Simulation summary

Formula  Symmetry  System  Theory  Remark  ²⁹Si isotropic hyperfine coupling constant [MHz]  Anisotropic part b of the silicon-29 hyperfine interaction (where A∥ = a + 2b) [MHz]
4H-SiC  P6$_{3}$mc  complex formed by silicon-site beryllium and carbon-site boron (BeSi–BC), 4H polytype, charge -2, spin 1/2, on the hexagonal site of Si and the quasi-cubic site of C, about Cs symmetry, nucleus: Si with 3 C at 1.89 to 1.91 Å and 1 B at 1.91 Å, 1.91 Å from the atom with the most spin, mean of 2 alike  DFT-HSE06  the isotropic part lacks core polarization  20.7  -1.95
c-Si  -  complex formed by vanadium in an interstitial position and gold on a lattice site, charge 0, spin 1, about C3v symmetry, nucleus: Si with 4 Si at 2.33 to 2.36 Å, 4.79 Å from the atom with the most spin, mean of 3 alike  PBEsol on HSE06 geometries  the isotropic part lacks core polarization  -15.0  -0.77
β-Si$_{3}$N$_{4}$  P6$_{3}$/m  silicon-site vanadium, charge -1, spin 1, about Cs symmetry, nucleus: Si with 4 N at 1.68 to 1.74 Å, 3.07 Å from the atom with the most spin  DD-PBE0 on HSE06 geometries  the isotropic part lacks core polarization  -7.48  -0.78